Calculated properties

Task: estimate the r²SCAN+rVV10 result for the (0001) surface of 1T-SiTe2 [P-3m1] (ending in Te over Si).
Answer: work function 5.07 eV

Q: What does r2SCAN meta-GGA give for the (001) surface of Eu2BiS4 [Pnma] (S-terminated, with S and Eu beneath)?
A: The work function is 5.55 eV.

Q: What does r2SCAN meta-GGA give for the (100) surface of L12 HoAl3 (HoAl-terminated, with 2 Al beneath)?
A: The work function is 3.30 eV.

Task: estimate the r²SCAN+rVV10 result for the (0001) surface of SrC18 [P-62m] (terminated by a half layer of Sr, with 6 C beneath).
Answer: work function 2.96 eV